Calculated properties

DFT (r2SCAN) run on tetragonal TiFe4Si3 in P4/mmm, temp. 600 K finished: median mean free path of heat carriers = 15 nm, median speed of heat-carrying phonons = 3.8 km s⁻¹, median τ_ph (heat carriers) = 4.8 ps
DFT (r2SCAN) run on c-Na3PSe4 finished: E_above_hull = 0.0 meV/atom, atomisation energy per atom = 3.00 eV atom⁻¹, D_calc = 3.54 g/cc
HSE06 + SOC run on GaGeO3 in P-31m, holes finished: highest power factor normalised by the relaxation time at room temperature with a Seebeck coefficient of magnitude no less than 100 microvolts per K = 18 ×10¹⁰ W/(m K² s)
DFT (r2SCAN) run on LaZnAl11O19 in P63mc, at 600 K finished: median mean free path of heat carriers = 9.5 nm, median speed of heat-carrying phonons = 4.0 km s⁻¹, median τ_ph (heat carriers) = 2.1 ps
DFT (r2SCAN) run on spinel MgSc2Se4 in Fd-3m (remark: without LO-TO splitting) finished: highest-frequency Γ mode without LO–TO splitting = 298 cm⁻¹
r2SCAN+U run on Sr3FeGe2O9 in P-3m1 (remark: has imaginary modes; may be too low, without LO-TO splitting) finished: high-frequency edge of the phonon DOS = 776 cm⁻¹
DFT (r2SCAN) run on triclinic PtSi3P2 in P1, temp. 300 K finished: cutoff frequency for 50% of the phonon heat transport in 100 nm grains = 86 cm⁻¹, cutoff frequency for 90% of the phonon heat transport in 100 nm grains = 186 cm⁻¹
r2SCAN+rVV10 run on PtTe in R-3m, at 300 K finished: median mean free path of heat carriers = 78 nm, median speed of heat-carrying phonons = 1.5 km s⁻¹, median τ_ph (heat carriers) = 46 ps